{"compound": "ZnSiN₂", "space_group": "P3m1", "method": "PBE0@PBE", "computed lowest direct bandgap [eV]": 2.769}
{"compound": "SrCl₂", "space_group": "Pnnm", "system": "cell parameters taken from CaCl₂", "method": "r2SCAN", "computed lowest direct bandgap [eV]": 6.171, "experiment": "unstrained SrCl2 (Fm-3m): band gap 7.5 eV"}
{"compound": "CdPbO₂", "space_group": "P4mm", "system": "at 3 gigapascals", "method": "HSE06@PBE", "computed lowest direct bandgap [eV]": 2.655}
{"compound": "GaP", "method": "PBE0", "computed lowest direct bandgap [eV]": 3.519, "experiment": "smallest direct gap 2.78 eV (zincblende, 300 K)"}
{"compound": "Be₃CS", "space_group": "P3m1", "system": "-2.4% isotropic strain within the (0001) plane", "method": "TPSS", "computed lowest direct bandgap [eV]": 2.376}
{"compound": "WTeO₆", "space_group": "P2₁/c", "method": "LDA", "computed lowest direct bandgap [eV]": 1.809}
{"compound": "In6WO12", "space_group": "R-3", "method": "PBEsol", "computed lowest direct bandgap [eV]": 2.139}
{"compound": "Sc₂O₃", "space_group": "R-3c", "system": "cell parameters taken from Ga₂O₃", "method": "mBJ", "computed lowest direct bandgap [eV]": 6.114, "experiment": "unstrained Sc2O3 (Ia-3): band gap 6.0 eV (approximate)"}
{"compound": "Mg2ZnO3", "space_group": "P-3m1", "system": "+2% uniaxial strain along [0001], other dimensions held", "method": "LDA", "computed lowest direct bandgap [eV]": 2.797}
{"compound": "MgHgSe2", "space_group": "R3m", "system": "-1% biaxial strain in the (10-10) plane", "method": "HSE06@PBE", "computed lowest direct bandgap [eV]": 1.120}
{"compound": "Sn₄N₄Cl₃Br", "system": "two-dimensional (2D) nanosheet, cell parameters taken from Ti₄N₄Cl₃Br", "method": "PBE", "computed lowest direct bandgap [eV]": 1.510}
{"compound": "CsRbH₂", "space_group": "R-3m", "method": "HSE06@PBE", "computed lowest direct bandgap [eV]": 3.485}